Q: What does DFT-LDA give for Heusler Co2FeGe (Fm-3m)?
A: The ΘD (elastic) is 317.0 K.